wurtzite AlN, N interstitial neighboring a N interstitial, charge +1, spin 1/2, about C1 symmetry, nucleus: Al with 5 N at 1.78 to 2.28 Å, 2.28 Å from the atom with the most spin | PBEsol on HSE06 geometries | quadrupole coupling eQVzz/h of ²⁷Al: -17.5 MHz | net spin on the atom (in its Voronoi cell): 0.010 electrons
amorphous Ga-Zn mixed oxide with a molar Ga-to-Zn ratio of 2:1, Ga atom (neighbours O at 1.86, 1.97, 2.04 and 2.09 Å; H at 1.60 Å; nearest metal Zn at 2.91 Å; 1.6 Å from the defect) at an O vacancy holding two H (charge 0; as two H on metals; the missing O was bonded to 2 Ga and 2 Zn; nearest metals Zn at 1.7 Å, Ga at 2.0 Å, Ga at 2.2 Å, Zn at 2.4 Å and Zn at 3.5 Å) | LAK ΔSCF on r2SCAN geometries (remark: not checked against measurements; a learned potential made the glass) | core-level Ga 2p binding-energy shift (relative to its element's mean in the defect-free film): -0.06 eV
monoclinic BiSbTe3 (No. 10), Er-on-Bi substitution, atomically ordered alloy | HSE06 hybrid DFT | distance from the Er atom to its nearest neighbour, Te (charge 0): 3.06 Å | displacement of the Er atom from the lattice site (charge 0): 0.16 Å
alpha-quartz SiO2, Li in an interstitial position neighboring a N-on-O substitution, charge -1, spin 1/2, about C1 symmetry, nucleus: Li with 3 O at 1.85 to 2.10 Å, 1 N at 1.89 Å and 1 Si at 2.51 Å, part of the defect, 2.7 Å from the atom with the most spin | PBEsol on HSE06 geometries (remark: this charge is never the stable one) | isotropic ⁷Li hyperfine coupling a: 2.66 MHz | axial ⁷Li hyperfine coupling b (A∥ = a + 2b): 0.76 MHz | quadrupole coupling eQVzz/h of ⁷Li: 0.26 MHz | net spin on the atom (in its Voronoi cell): 0.005 electrons